Calculated properties

Calculations on the (100) surface of Pd6ZnSi (space group I4/mmm) (4.0 Å film) with HSE (remark: doubtful) yield a workfunction of 4.95 eV. With HSE, we obtain for Al$_2$K$_2$SeS$_3$ (space group P1) a ΔE$_f$ of -1.38 eV per atom. Calculations on the (010) surface of K2PbSSe (space group P21/m) (6.5 Å film) with optB88-vdW yield a calculated E$_g$^dir of 2.220 eV. Calculations on the (100) surface of GdMn2Si2 (space group I4/mmm) (3.9 Å film) with HSE03 (remark: doubtful: it includes the strain energy of another functional's geometry) yield a γ$_{surf}$ of 1.55 J/m^2.